Calculated properties

formula; symmetry; system; theory; remark; result
cubic W; Im-3m, #229; compressive loading in the [111] direction, uniaxial stress state; DFT-r2SCAN; -; "strain energy (at 12% compressive strain) 450.4 meV/atom; strain energy (at 14% compressive strain) 662.8 meV/atom; strain energy (at 16% compressive strain) 934.4 meV/atom"
gas-phase reaction Sn(OMe)4 + H2O → Sn(OH)(OMe)3 + MeOH; -; -; r2SCAN-D4//PBE0-D3(BJ); "not checked against measurements; the saddle lies below the separated products; the reactants first form a complex; the barrier from the reactants' complex may be much higher"; activation enthalpy at 298 K (one step, from separated reactants) -31.2 kJ/mol
clean (111) facet of Cu; -; "reaction HfCp(NMe2)3 → Hf(C5H5)(NMe2)2* + NMe2* (HfCp(NMe2)3 = (cyclopentadienyl)tris(dimethylamido)hafnium) at a full inhibitor layer of butylamine (bound by BuNH2 → C4H10N* + ½ H2; 6.1 per nm²), cell footprint 1.48 nm², gas pressure set to 10 Pa"; transition-state theory on rev-vdW-DF2//r2SCAN+rVV10; "not checked against measurements; a surface atom is drawn up, over an unknown barrier; an inhibitor lifts off the surface, over an unknown barrier; from a constrained structure, not a true saddle; includes a rearrangement of the surface; with estimated vibrations"; log10 of the rate constant of the reaction from the adsorbed state in s⁻¹ (250 °C) -15.4
aqueous conversion of [Y(OH)4(H2O)2]⁻ (distorted octahedral, singlet) to [Y(OH)4]⁻ (tetrahedral, singlet); -; liquid water as the balancing species; PBE0-D3(BJ)/SMD//B3LYP-D4 with no outer waters; not checked against measurements; standard Gibbs energy change at 25 °C -11.8 kJ/mol
MoClI + O⁻ channel of DEA to gaseous MoOClI; -; -; B2GP-PLYP-D3(BJ)//ωB97X-D3(BJ); not checked against measurements; thermochemical threshold energy at 0 K 5.50 eV
aqueous conversion of [Cr(C2H4NO2)(H2O)4]²⁺ (octahedral, quartet, ligand bound by 1 amine N and 1 carboxyl O) to [Cr(C2H5NO2)(OH)(H2O)4]²⁺ (octahedral, quartet, ligand bound by 1 carboxyl O, protonated at amine N); -; "balanced by liquid water; ligand, in any protonation state: glycinate"; PBE0-D3(BJ)/SMD//B3LYP-D4 with no outer waters; not checked against measurements; standard Gibbs energy change at 25 °C 8.0 kJ/mol
amorphous In-Ga oxide (In:Ga = 3:1); -; "O atom (bonded to 3 In; 3.06 Å from the defect) at interstitial H (charge -1; as a hydroxyl; nearest metals In at 2.6 Å, In at 2.6 Å, In at 3.2 Å, Ga at 3.2 Å and In at 3.3 Å)"; DFT-r2SCAN; "such values missed their lab check; a learned potential made the glass; it may ionize in a larger cell; metals trap two of the electrons, and in HSE06 such forms are almost never as stable as charge +1"; "quadrupole coupling C_Q of ¹⁷O 4.18 MHz; field-gradient asymmetry η 0.18"
orthorhombic Rh5Ga2As; Pbam, #55; r²SCAN geometry, c < a < b setting; DFT-r2SCAN; -; ballistic conductance per area (across the (111) plane) 0.446 ×10¹⁵ S/m²
6-atom antimony cluster on an unsupported MoS2 monolayer with one out of 16 upper-layer S atoms missing; -; putative global minimum, unreacted with the surface; rev-vdW-DF2; "the same calculation in r2SCAN+rVV10 missed its lab check; each separated part has a vacancy of its own"; "binding energy per atom against isolated adatoms (positive if bound) -0.56 eV; energy to detach one atom as an isolated adatom -0.38 eV; energy to split into adsorbed clusters of 4 and 2 atoms 0.83 eV; energy to split into adsorbed clusters of 3 and 3 atoms 1.42 eV"
gaseous InMe(acac); -; name: (acetylacetonato)(methyl)indium; binary-encounter-Bethe (BEB) theory on Hartree-Fock orbitals with an ωB97M-V threshold; not checked against measurements; "peak total electron-impact ionization cross section 20.6 Å²; electron energy at the peak of the ionization cross section 80 eV"
gas-phase ion-pair dissociation e⁻ + CF3OCF=CF2 → CF3OCFCF⁺ + F⁻ + e⁻; -; parent molecule: perfluoro(methyl vinyl ether); B2GP-PLYP-D3(BJ)//ωB97X-D3(BJ); "not checked against measurements; a ground state's spin is unsure"; thermochemical threshold energy at 0 K 11.51 eV
gas-phase dissociation SiCl2(NHtBu) → SiCl2 + NHtBu; -; -; PBE0-D3(BJ)//ωB97X-D3(BJ); not checked against measurements; bond dissociation energy at 0 K 2.63 eV
clean RuAl(110) surface; -; "C atom (in CH3; bonded to 3 H, and to 2 Ru of the surface) of reacted SiMe3Cl (split into C2H6Si (on Ru), CH3 (on Ru) and Cl (on Al and Ru)), adsorbed at a surface density of 1.00 × 10¹⁴ per cm²"; PBEsol ΔSCF on r2SCAN+rVV10 geometries; "its lab check passed, but had no case like this; other products may be lower"; core-level C 1s binding energy (from the Fermi level, calibrated to one measured line) 283.97 eV
anatase TiO2; I41/amd; Cu on Ti's site, charge -2, spin 1/2, about C2v symmetry, nucleus: Ti with 6 O at 1.85 to 2.01 Å, 3.72 Å from the atom with the most spin, mean of 2 alike; DFT-HSE06; not checked against measurements; "quadrupole coupling eQVzz/h of ⁴⁷Ti -15.6 MHz; field-gradient asymmetry η 0.50"
bare NiSi(010) slab cut from the Pnma cell with b as its shortest edge; -; reaction HfCl4 → HfCl3* + Cl* (with further changes of bonds), supercell area of 1.13 nm²; rev-vdW-DF2//r2SCAN+rVV10; "not checked against measurements; other bonds change too; the product is barely a minimum; the slab has a lower form"; reaction energy (from the separated reactants to the adsorbed products) -1.31 eV
non-crystalline InGaZnO4; -; "In atom (bonded to 6 O; 2.68 Å from the defect) at interstitial H (charge +1; as a hydroxyl; nearest metals Zn at 2.3 Å, Zn at 2.4 Å, Zn at 2.5 Å, In at 2.5 Å and In at 2.7 Å)"; LAK on r2SCAN geometries; "such values missed their lab check, which had only other elements; a learned potential made the glass"; quadrupole coupling C_Q of ¹¹⁵In -171 MHz